Relaxed structures from a DFT study of the etch step (*O)3Si(CH3) + Cl(g) → (*O)3Si(CH2•) + HCl(g) (Cl• taking H) on α-cristobalite SiO2(101) with 4.9 single silanols per nm²

They can include metastable forms, forms that only their symmetry keeps from distorting, and reference structures, such as a clean host or a free molecule. Many lattices were held, and may come from another functional. Learned potentials proposed many of the starting structures, and made any amorphous part.

A slab (1 C, 1 Cl, 18 H, 63 O and 32 Si atoms, net moment 1 μB), relaxed in r2SCAN+rVV10 with the first 40 atoms held:
115
Lattice="12.8567 0 0 -2.0524 12.6918 0 0 0 25" pbc="T T F"
H 7.08 2.814 6
H 3.353 5.987 6
H -0.375 9.16 6
H 8.755 12.333 6
H 1.73 0.184 6.474
H 10.859 3.357 6.474
H 7.132 6.53 6.474
H 3.405 9.703 6.474
O 5.86 1.102 7.332
O 2.133 4.275 7.332
O 11.262 7.448 7.332
O 7.535 10.621 7.332
Si 6.589 2.542 7.355
Si 2.862 5.715 7.355
Si -0.866 8.888 7.355
Si 8.264 12.061 7.355
Si 2.254 0.295 7.843
O 9.267 0.518 7.774
Si 11.383 3.467 7.843
O 5.539 3.691 7.774
Si 7.656 6.64 7.843
O 1.812 6.864 7.774
Si 3.929 9.813 7.843
O 10.941 10.037 7.774
O 0 2.816 7.898
O 9.129 5.989 7.898
O 5.402 9.162 7.898
O 1.675 12.335 7.898
Si 5.232 0.017 8.345
O 2.383 1.84 8.29
Si 1.505 3.19 8.345
O 11.512 5.013 8.29
Si 10.634 6.363 8.345
O 7.785 8.186 8.29
Si 6.907 9.536 8.345
O 4.058 11.358 8.29
O 7.806 2.577 8.414
O 4.078 5.75 8.414
O 0.351 8.923 8.414
O 9.481 12.096 8.414
Si 10.777 11.237 8.85
Si 9.109 1.722 8.85
O 10.409 2.679 8.865
Si 5.379 4.891 8.852
O 6.68 5.85 8.865
Si 1.65 8.065 8.853
O 2.953 9.021 8.867
O -0.773 12.188 8.868
O 5.237 0.634 9.838
O 1.537 3.835 9.822
O 10.673 7.019 9.815
O 6.91 10.171 9.832
O 5.199 4.299 10.344
O 10.537 10.657 10.338
O 8.946 1.154 10.354
O 1.45 7.489 10.35
O 0.136 2.127 11.233
O 9.199 5.349 11.193
Si 9.992 6.759 11.247
Si 4.593 0.411 11.301
Si 0.881 3.566 11.266
O 5.456 8.537 11.284
Si 6.265 9.938 11.291
O 1.754 11.685 11.311
O 3.588 1.626 11.643
O -0.168 4.75 11.601
O 8.971 7.962 11.584
O 5.275 11.165 11.655
Si 9.448 1.393 11.877
Si 5.688 4.525 11.873
Si 1.929 7.671 11.888
Si 11.055 10.83 11.86
O -0.336 10.171 12.01
O 10.908 0.763 12.138
O 7.162 3.915 12.119
O 3.403 7.057 12.108
O 9.57 2.961 12.242
O 5.806 6.097 12.218
Si 8.704 4.319 12.349
O 2.034 9.23 12.303
O -1.647 12.387 12.261
O 5.775 0.44 12.406
Si 12.467 1.096 12.377
O 2.037 3.612 12.394
O 11.148 6.758 12.381
Si 4.942 7.452 12.382
O 7.44 9.946 12.403
Si 1.18 10.601 12.367
Si -0.396 5.882 12.739
O 8.384 0.645 12.837
Si 3.365 2.767 12.779
O 4.645 3.755 12.837
O 0.882 6.87 12.83
Si 8.75 9.063 12.751
O 10.027 10.055 12.842
Si 5.073 12.323 12.78
O -0.142 1.773 13.838
O 8.928 5.032 13.801
O 1.335 11.32 13.814
O 5.107 8.064 13.876
H 9.831 4.978 14.149
H 0.768 1.735 14.17
O 3.005 2.114 14.218
O -0.763 5.173 14.16
H 6.01 8.143 14.214
O 8.418 8.32 14.16
H -0.363 4.314 14.344
H 8.702 7.402 14.252
H 4.254 10.64 14.471
C 4.858 11.548 14.452
H 1.128 10.841 14.619
H 3.656 1.545 14.659
H 4.195 12.381 14.983
H 5.751 11.436 15.067
Cl 5.251 0.55 16.072

A slab (1 C, 1 Cl, 18 H, 63 O and 32 Si atoms, net moment 1 μB), relaxed in r2SCAN+rVV10 with the first 40 atoms held:
115
Lattice="12.8567 0 0 -2.0524 12.6918 0 0 0 25" pbc="T T F"
H 7.08 2.814 6
H 3.353 5.987 6
H -0.375 9.16 6
H 8.755 12.333 6
H 1.73 0.184 6.474
H 10.859 3.357 6.474
H 7.132 6.53 6.474
H 3.405 9.703 6.474
O 5.86 1.102 7.332
O 2.133 4.275 7.332
O 11.262 7.448 7.332
O 7.535 10.621 7.332
Si 6.589 2.542 7.355
Si 2.862 5.715 7.355
Si -0.866 8.888 7.355
Si 8.264 12.061 7.355
Si 2.254 0.295 7.843
O 9.267 0.518 7.774
Si 11.383 3.467 7.843
O 5.539 3.691 7.774
Si 7.656 6.64 7.843
O 1.812 6.864 7.774
Si 3.929 9.813 7.843
O 10.941 10.037 7.774
O 0 2.816 7.898
O 9.129 5.989 7.898
O 5.402 9.162 7.898
O 1.675 12.335 7.898
Si 5.232 0.017 8.345
O 2.383 1.84 8.29
Si 1.505 3.19 8.345
O 11.512 5.013 8.29
Si 10.634 6.363 8.345
O 7.785 8.186 8.29
Si 6.907 9.536 8.345
O 4.058 11.358 8.29
O 7.806 2.577 8.414
O 4.078 5.75 8.414
O 0.351 8.923 8.414
O 9.481 12.096 8.414
Si 10.777 11.238 8.85
Si 9.11 1.722 8.85
O 10.409 2.679 8.864
Si 5.379 4.892 8.853
O 6.68 5.849 8.865
Si 1.65 8.064 8.853
O 2.953 9.021 8.867
O -0.772 12.188 8.868
O 5.234 0.628 9.844
O 1.532 3.846 9.815
O 10.672 7.02 9.815
O 6.915 10.17 9.83
O 5.198 4.301 10.346
O 1.448 7.486 10.349
O 10.54 10.661 10.339
O 8.948 1.155 10.354
O 0.136 2.136 11.229
O 9.192 5.36 11.197
Si 9.988 6.769 11.247
Si 4.599 0.417 11.314
Si 0.873 3.579 11.257
O 5.443 8.552 11.286
Si 6.256 9.951 11.285
O 1.749 11.698 11.337
O -0.18 4.759 11.592
O 8.971 7.976 11.579
O 5.272 11.188 11.624
O 3.6 1.64 11.653
Si 9.446 1.399 11.878
Si 5.686 4.537 11.874
Si 1.925 7.672 11.886
Si 11.051 10.84 11.863
O -0.343 10.178 12.026
O 10.909 0.775 12.141
O 7.158 3.924 12.126
O 3.398 7.059 12.109
O 9.566 2.969 12.237
O 5.806 6.111 12.208
O 2.028 9.232 12.295
O -1.648 12.398 12.26
O 5.779 0.437 12.424
Si 12.468 1.109 12.376
O 2.037 3.637 12.374
Si 8.7 4.326 12.351
O 11.142 6.767 12.383
Si 4.936 7.461 12.382
O 7.429 9.954 12.401
Si 1.176 10.603 12.379
Si -0.403 5.887 12.736
Si 8.741 9.075 12.748
O 8.386 0.65 12.838
Si 3.358 2.792 12.774
O 4.641 3.775 12.844
O 0.876 6.873 12.83
O 10.015 10.072 12.843
Si 5.083 12.315 12.784
O -0.135 1.791 13.834
O 8.929 5.034 13.805
O 1.335 11.294 13.843
O 5.097 8.064 13.88
H 9.835 4.985 14.147
H 0.781 1.769 14.154
O 2.962 2.155 14.211
O -0.767 5.17 14.154
H 8.696 7.408 14.244
H 6 8.171 14.208
O 8.414 8.328 14.156
H -0.378 4.304 14.326
C 4.929 11.498 14.419
H 4.232 10.676 14.57
H 1.037 10.813 14.619
H 3.617 1.632 14.7
H 5.697 11.584 15.183
H 3.799 12.686 15.264
Cl 5.185 0.785 16.097

A slab (1 C, 1 Cl, 18 H, 63 O and 32 Si atoms, net moment 1 μB), relaxed in r2SCAN+rVV10 with the first 40 atoms held:
115
Lattice="12.8567 0 0 -2.0524 12.6918 0 0 0 25" pbc="T T F"
H 7.08 2.814 6
H 3.353 5.987 6
H -0.375 9.16 6
H 8.755 12.333 6
H 1.73 0.184 6.474
H 10.859 3.357 6.474
H 7.132 6.53 6.474
H 3.405 9.703 6.474
O 5.86 1.102 7.332
O 2.133 4.275 7.332
O 11.262 7.448 7.332
O 7.535 10.621 7.332
Si 6.589 2.542 7.355
Si 2.862 5.715 7.355
Si -0.866 8.888 7.355
Si 8.264 12.061 7.355
Si 2.254 0.295 7.843
O 9.267 0.518 7.774
Si 11.383 3.467 7.843
O 5.539 3.691 7.774
Si 7.656 6.64 7.843
O 1.812 6.864 7.774
Si 3.929 9.813 7.843
O 10.941 10.037 7.774
O 0 2.816 7.898
O 9.129 5.989 7.898
O 5.402 9.162 7.898
O 1.675 12.335 7.898
Si 5.232 0.017 8.345
O 2.383 1.84 8.29
Si 1.505 3.19 8.345
O 11.512 5.013 8.29
Si 10.634 6.363 8.345
O 7.785 8.186 8.29
Si 6.907 9.536 8.345
O 4.058 11.358 8.29
O 7.806 2.577 8.414
O 4.078 5.75 8.414
O 0.351 8.923 8.414
O 9.481 12.096 8.414
Si 9.102 1.721 8.845
Si 10.778 11.246 8.849
O 10.412 2.669 8.867
Si 5.38 4.891 8.851
O 6.68 5.849 8.865
Si 1.65 8.064 8.856
O 2.954 9.019 8.867
O -0.768 12.188 8.87
O 5.27 0.633 9.835
O 1.547 3.793 9.841
O 10.68 7.01 9.819
O 6.915 10.162 9.834
O 8.87 1.144 10.33
O 5.203 4.289 10.338
O 1.441 7.498 10.356
O 10.541 10.738 10.371
O 9.267 5.258 11.168
Si 10.017 6.69 11.248
Si 4.65 0.357 11.296
O 0.182 2.05 11.263
Si 0.931 3.498 11.299
O 5.485 8.482 11.26
Si 6.268 9.899 11.291
O 1.839 11.61 11.265
O 3.6 1.537 11.639
O -0.134 4.664 11.641
O 8.958 7.853 11.601
O 5.273 11.103 11.68
Si 9.41 1.323 11.841
Si 5.705 4.49 11.866
Si 1.932 7.647 11.895
Si 11.039 10.8 11.902
O 10.884 0.663 11.958
O -0.326 10.215 12.019
O 7.187 3.883 12.088
O 3.411 7.039 12.082
O 5.811 6.056 12.234
O 9.58 2.878 12.25
Si 8.733 4.251 12.331
O 2.011 9.2 12.348
O 5.803 0.387 12.422
Si 12.376 1.087 12.379
O 2.09 3.529 12.421
O 11.179 6.697 12.372
Si 4.952 7.418 12.371
O 7.457 9.881 12.393
Si 1.21 10.598 12.356
O -1.728 12.344 12.481
O 8.405 0.564 12.836
Si 3.422 2.674 12.787
O 4.675 3.696 12.819
Si -0.37 5.821 12.753
O 0.902 6.815 12.829
Si 8.74 8.972 12.751
O 10.038 9.941 12.825
Si 5.082 12.236 12.844
O 12.464 1.9 13.785
O 8.955 4.978 13.778
O 1.345 11.377 13.784
O 5.097 8.039 13.86
H 9.86 4.936 14.124
O 3.219 1.977 14.235
O -0.737 5.118 14.177
H 5.991 8.133 14.213
O 8.412 8.25 14.17
H 3.406 1.031 14.276
H -0.397 4.222 14.304
H 8.67 7.323 14.257
H 4.095 10.762 14.525
H 0.699 11.162 14.467
C 4.899 11.503 14.511
H -0.172 1.386 14.571
H 5.824 11.006 14.815
Cl -1.562 11.856 15.046
H 4.669 12.277 15.249

A slab (1 C, 1 Cl, 18 H, 63 O and 32 Si atoms, net moment 1 μB), relaxed in r2SCAN+rVV10 with the first 40 atoms held:
115
Lattice="12.8567 0 0 -2.0524 12.6918 0 0 0 25" pbc="T T F"
H 7.08 2.814 6
H 3.353 5.987 6
H -0.375 9.16 6
H 8.755 12.333 6
H 1.73 0.184 6.474
H 10.859 3.357 6.474
H 7.132 6.53 6.474
H 3.405 9.703 6.474
O 5.86 1.102 7.332
O 2.133 4.275 7.332
O 11.262 7.448 7.332
O 7.535 10.621 7.332
Si 6.589 2.542 7.355
Si 2.862 5.715 7.355
Si -0.866 8.888 7.355
Si 8.264 12.061 7.355
Si 2.254 0.295 7.843
O 9.267 0.518 7.774
Si 11.383 3.467 7.843
O 5.539 3.691 7.774
Si 7.656 6.64 7.843
O 1.812 6.864 7.774
Si 3.929 9.813 7.843
O 10.941 10.037 7.774
O 0 2.816 7.898
O 9.129 5.989 7.898
O 5.402 9.162 7.898
O 1.675 12.335 7.898
Si 5.232 0.017 8.345
O 2.383 1.84 8.29
Si 1.505 3.19 8.345
O 11.512 5.013 8.29
Si 10.634 6.363 8.345
O 7.785 8.186 8.29
Si 6.907 9.536 8.345
O 4.058 11.358 8.29
O 7.806 2.577 8.414
O 4.078 5.75 8.414
O 0.351 8.923 8.414
O 9.481 12.096 8.414
Si 9.109 1.721 8.846
Si 10.778 11.239 8.848
O 10.409 2.679 8.865
Si 5.376 4.89 8.853
O 6.679 5.846 8.866
Si 1.65 8.066 8.854
O 2.954 9.021 8.868
O -0.771 12.189 8.866
O 5.281 0.634 9.836
O 1.549 3.843 9.817
O 10.642 7.005 9.827
O 6.905 10.16 9.836
O 8.947 1.13 10.34
O 5.17 4.289 10.339
O 10.548 10.669 10.339
O 1.452 7.507 10.358
O 0.13 2.142 11.208
Si 4.624 0.379 11.282
Si 0.89 3.572 11.259
O 9.188 5.368 11.267
Si 9.993 6.772 11.286
O 5.503 8.492 11.31
Si 6.292 9.906 11.306
O 1.789 11.653 11.26
O 3.595 1.578 11.609
O -0.143 4.759 11.604
O 9 7.99 11.649
O 5.268 11.11 11.68
Si 9.462 1.38 11.854
Si 5.68 4.477 11.866
Si 1.938 7.671 11.894
Si 11.09 10.86 11.85
O -0.303 10.193 11.984
O 10.921 0.745 12.113
O 7.151 3.846 12.06
O 3.411 7.046 12.1
O 9.576 2.947 12.203
O 5.8 6.042 12.236
O -1.6 12.422 12.238
O 2.061 9.228 12.336
Si 1.211 10.604 12.349
O 5.777 0.396 12.424
Si 12.474 1.108 12.353
O 2.055 3.587 12.382
Si 8.676 4.284 12.363
O 11.176 6.756 12.388
Si 4.959 7.408 12.392
O 7.47 9.954 12.406
Si 3.364 2.71 12.747
O 8.395 0.624 12.813
O 4.644 3.693 12.836
Si -0.376 5.879 12.756
O 0.9 6.875 12.843
Si 8.802 9.117 12.806
Si 5.094 12.295 12.77
O 10.072 10.115 12.851
O -0.159 1.801 13.812
O 1.35 11.357 13.79
O 8.779 4.886 13.861
O 5.249 7.981 13.881
H 0.749 1.778 14.149
O 3.006 1.978 14.16
H 9.654 5.112 14.201
O -0.699 5.157 14.174
H 3.335 1.077 14.275
H -0.436 4.234 14.273
O 8.647 8.484 14.282
H 4.538 8.318 14.443
H 4.045 10.932 14.397
H 7.832 8.004 14.467
C 4.972 11.567 14.494
H 1.557 10.805 14.557
H 5.832 10.938 14.727
H 4.823 12.323 15.265
Cl 3.288 9.718 15.785

A slab (1 C, 1 Cl, 18 H, 63 O and 32 Si atoms, net moment 1 μB), relaxed in r2SCAN+rVV10 with the first 40 atoms held:
115
Lattice="12.8567 0 0 -2.0524 12.6918 0 0 0 25" pbc="T T F"
H 7.08 2.814 6
H 3.353 5.987 6
H -0.375 9.16 6
H 8.755 12.333 6
H 1.73 0.184 6.474
H 10.859 3.357 6.474
H 7.132 6.53 6.474
H 3.405 9.703 6.474
O 5.86 1.102 7.332
O 2.133 4.275 7.332
O 11.262 7.448 7.332
O 7.535 10.621 7.332
Si 6.589 2.542 7.355
Si 2.862 5.715 7.355
Si -0.866 8.888 7.355
Si 8.264 12.061 7.355
Si 2.254 0.295 7.843
O 9.267 0.518 7.774
Si 11.383 3.467 7.843
O 5.539 3.691 7.774
Si 7.656 6.64 7.843
O 1.812 6.864 7.774
Si 3.929 9.813 7.843
O 10.941 10.037 7.774
O 0 2.816 7.898
O 9.129 5.989 7.898
O 5.402 9.162 7.898
O 1.675 12.335 7.898
Si 5.232 0.017 8.345
O 2.383 1.84 8.29
Si 1.505 3.19 8.345
O 11.512 5.013 8.29
Si 10.634 6.363 8.345
O 7.785 8.186 8.29
Si 6.907 9.536 8.345
O 4.058 11.358 8.29
O 7.806 2.577 8.414
O 4.078 5.75 8.414
O 0.351 8.923 8.414
O 9.481 12.096 8.414
Si 9.11 1.722 8.848
Si 10.774 11.236 8.849
O 10.409 2.679 8.865
Si 5.379 4.892 8.851
O 6.68 5.85 8.865
Si 1.65 8.065 8.856
O 2.954 9.022 8.865
O -0.773 12.186 8.869
O 1.536 3.836 9.821
O 10.671 7.022 9.814
O 6.925 10.174 9.828
O 5.232 0.615 9.85
O 5.206 4.297 10.343
O 10.51 10.655 10.33
O 8.945 1.151 10.351
O 1.46 7.496 10.357
O 0.142 2.131 11.239
O 9.202 5.355 11.197
Si 9.994 6.766 11.249
Si 4.596 0.404 11.319
Si 0.882 3.571 11.268
O 5.455 8.548 11.274
Si 6.274 9.941 11.281
O 1.763 11.683 11.382
O -0.165 4.755 11.606
O 8.97 7.966 11.59
O 5.288 11.181 11.622
O 3.608 1.634 11.661
Si 11.055 10.82 11.844
Si 9.463 1.396 11.867
Si 5.701 4.535 11.869
Si 1.937 7.684 11.897
O -0.343 10.146 11.94
O 10.917 0.756 12.125
O 7.171 3.917 12.123
O 3.412 7.068 12.117
O 9.582 2.962 12.228
O 5.82 6.108 12.201
O -1.635 12.379 12.236
O 2.045 9.243 12.312
O 5.781 0.43 12.432
Si 12.478 1.083 12.371
O 2.045 3.62 12.39
Si 8.715 4.319 12.351
O 11.151 6.766 12.379
Si 4.953 7.46 12.377
O 7.438 9.954 12.402
Si 1.14 10.583 12.405
Si -0.391 5.893 12.74
O 8.396 0.653 12.835
Si 3.375 2.788 12.781
O 4.655 3.775 12.84
O 0.89 6.873 12.83
Si 8.75 9.073 12.753
O 10.028 10.06 12.839
Si 5.098 12.323 12.756
O -0.143 1.745 13.84
O 8.945 5.013 13.808
O 5.144 8.073 13.868
O 1.014 11.15 13.908
H 9.854 4.971 14.144
H 0.756 1.68 14.195
O 3.024 2.151 14.231
O -0.767 5.187 14.161
H 6.052 8.127 14.197
O 8.397 8.341 14.163
H 8.745 7.452 14.303
H -0.335 4.352 14.374
H 4.385 10.533 14.395
H 1.723 11.546 14.427
C 4.921 11.484 14.41
H 3.693 1.628 14.694
H 4.198 12.277 14.935
H 5.805 11.418 15.044
Cl 5.002 0.132 15.963

A slab (1 C, 17 H, 63 O and 32 Si atoms, net moment 1 μB), relaxed in r2SCAN+rVV10 with the first 40 atoms held:
113
Lattice="12.8567 0 0 -2.0524 12.6918 0 0 0 25" pbc="T T F"
H 7.08 2.814 6
H 3.353 5.987 6
H -0.375 9.16 6
H 8.755 12.333 6
H 1.73 0.184 6.474
H 10.859 3.357 6.474
H 7.132 6.53 6.474
H 3.405 9.703 6.474
O 5.86 1.102 7.332
O 2.133 4.275 7.332
O 11.262 7.448 7.332
O 7.535 10.621 7.332
Si 6.589 2.542 7.355
Si 2.862 5.715 7.355
Si -0.866 8.888 7.355
Si 8.264 12.061 7.355
Si 2.254 0.295 7.843
O 9.267 0.518 7.774
Si 11.383 3.467 7.843
O 5.539 3.691 7.774
Si 7.656 6.64 7.843
O 1.812 6.864 7.774
Si 3.929 9.813 7.843
O 10.941 10.037 7.774
O 0 2.816 7.898
O 9.129 5.989 7.898
O 5.402 9.162 7.898
O 1.675 12.335 7.898
Si 5.232 0.017 8.345
O 2.383 1.84 8.29
Si 1.505 3.19 8.345
O 11.512 5.013 8.29
Si 10.634 6.363 8.345
O 7.785 8.186 8.29
Si 6.907 9.536 8.345
O 4.058 11.358 8.29
O 7.806 2.577 8.414
O 4.078 5.75 8.414
O 0.351 8.923 8.414
O 9.481 12.096 8.414
Si 10.776 11.238 8.849
Si 9.109 1.721 8.85
O 10.41 2.678 8.864
Si 5.378 4.891 8.853
O 6.68 5.848 8.865
Si 1.65 8.065 8.855
O 2.953 9.02 8.867
O -0.772 12.187 8.869
O 5.261 0.622 9.842
O 1.54 3.835 9.822
O 10.674 7.016 9.816
O 6.904 10.165 9.833
O 5.191 4.297 10.344
O 10.53 10.664 10.338
O 8.94 1.155 10.352
O 1.445 7.504 10.358
O 0.137 2.12 11.222
O 9.187 5.351 11.19
Si 9.987 6.758 11.246
Si 4.622 0.389 11.302
Si 0.881 3.56 11.262
O 5.453 8.538 11.301
Si 6.254 9.947 11.294
O 1.764 11.672 11.311
O 3.602 1.605 11.612
O -0.168 4.741 11.602
O 8.971 7.964 11.58
O 5.268 11.176 11.645
Si 9.43 1.393 11.878
Si 5.675 4.521 11.875
Si 1.918 7.673 11.899
Si 11.043 10.835 11.861
O -0.345 10.179 12.004
O 10.897 0.767 12.131
O 7.151 3.914 12.122
O 3.391 7.061 12.116
O 9.562 2.964 12.237
O 5.786 6.09 12.224
Si 8.693 4.319 12.345
O 2.012 9.228 12.341
O -1.658 12.391 12.273
O 5.772 0.413 12.436
Si 12.452 1.101 12.369
O 2.041 3.596 12.39
O 11.14 6.746 12.381
Si 4.932 7.453 12.394
O 7.438 9.947 12.398
Si 1.169 10.605 12.366
Si 3.365 2.736 12.748
Si -0.404 5.871 12.74
Si 8.743 9.064 12.749
O 8.372 0.653 12.839
O 4.632 3.737 12.836
O 0.87 6.863 12.834
O 10.021 10.056 12.844
Si 5.083 12.294 12.823
O -0.16 1.797 13.826
O 8.915 5.034 13.798
O 1.286 11.344 13.82
O 5.085 8.043 13.896
H 0.756 1.777 14.142
H 9.82 4.987 14.142
O 3.013 2.017 14.169
O -0.766 5.152 14.158
H 8.674 7.382 14.225
H 5.983 8.201 14.216
O 8.424 8.313 14.156
H 3.436 1.166 14.336
H -0.414 4.264 14.303
C 4.953 11.515 14.459
H 4.281 10.682 14.645
H 1.053 10.827 14.596
H 5.594 11.79 15.291

A slab (1 C, 17 H, 63 O and 32 Si atoms, net moment 1 μB), relaxed in r2SCAN+rVV10 with the first 40 atoms held:
113
Lattice="12.8567 0 0 -2.0524 12.6918 0 0 0 25" pbc="T T F"
H 7.08 2.814 6
H 3.353 5.987 6
H -0.375 9.16 6
H 8.755 12.333 6
H 1.73 0.184 6.474
H 10.859 3.357 6.474
H 7.132 6.53 6.474
H 3.405 9.703 6.474
O 5.86 1.102 7.332
O 2.133 4.275 7.332
O 11.262 7.448 7.332
O 7.535 10.621 7.332
Si 6.589 2.542 7.355
Si 2.862 5.715 7.355
Si -0.866 8.888 7.355
Si 8.264 12.061 7.355
Si 2.254 0.295 7.843
O 9.267 0.518 7.774
Si 11.383 3.467 7.843
O 5.539 3.691 7.774
Si 7.656 6.64 7.843
O 1.812 6.864 7.774
Si 3.929 9.813 7.843
O 10.941 10.037 7.774
O 0 2.816 7.898
O 9.129 5.989 7.898
O 5.402 9.162 7.898
O 1.675 12.335 7.898
Si 5.232 0.017 8.345
O 2.383 1.84 8.29
Si 1.505 3.19 8.345
O 11.512 5.013 8.29
Si 10.634 6.363 8.345
O 7.785 8.186 8.29
Si 6.907 9.536 8.345
O 4.058 11.358 8.29
O 7.806 2.577 8.414
O 4.078 5.75 8.414
O 0.351 8.923 8.414
O 9.481 12.096 8.414
Si 10.776 11.238 8.849
Si 9.109 1.721 8.85
O 10.409 2.678 8.863
Si 5.379 4.891 8.852
O 6.68 5.849 8.865
Si 1.65 8.065 8.854
O 2.953 9.021 8.868
O -0.772 12.187 8.868
O 5.256 0.624 9.842
O 1.539 3.837 9.821
O 10.673 7.019 9.815
O 6.905 10.167 9.832
O 5.195 4.3 10.344
O 10.531 10.664 10.338
O 8.941 1.155 10.352
O 1.445 7.499 10.355
O 0.137 2.127 11.226
O 9.186 5.358 11.192
Si 9.986 6.765 11.246
Si 4.618 0.401 11.304
Si 0.879 3.567 11.262
O 5.445 8.555 11.305
Si 6.253 9.96 11.294
O 1.756 11.687 11.321
O 3.605 1.623 11.616
O -0.169 4.749 11.6
O 8.971 7.971 11.581
O 5.274 11.195 11.641
Si 9.433 1.397 11.876
Si 5.679 4.534 11.874
Si 1.92 7.675 11.894
Si 11.045 10.838 11.861
O -0.345 10.18 12.007
O 10.899 0.771 12.132
O 7.152 3.923 12.128
O 3.393 7.061 12.112
O 9.563 2.969 12.232
O 5.792 6.105 12.214
Si 8.696 4.324 12.347
O 2.017 9.232 12.325
O -1.655 12.395 12.268
O 5.769 0.424 12.438
Si 12.454 1.104 12.37
O 2.039 3.609 12.391
O 11.141 6.756 12.379
Si 4.931 7.462 12.393
O 7.437 9.958 12.398
Si 1.17 10.606 12.368
Si 3.367 2.756 12.749
Si -0.404 5.88 12.738
Si 8.741 9.072 12.749
O 8.376 0.66 12.84
O 4.632 3.759 12.837
O 0.872 6.87 12.833
O 10.021 10.062 12.845
Si 5.081 12.308 12.823
O -0.157 1.795 13.829
O 8.924 5.034 13.801
O 1.293 11.323 13.831
O 5.079 8.046 13.898
H 0.759 1.775 14.145
H 9.832 4.993 14.138
O 3.013 2.047 14.175
O -0.769 5.161 14.155
H 8.672 7.397 14.232
H 5.974 8.219 14.217
O 8.42 8.326 14.158
H -0.408 4.279 14.308
H 3.477 1.227 14.38
C 4.936 11.543 14.465
H 1.065 10.792 14.599
H 4.14 10.844 14.704
H 5.674 11.691 15.247
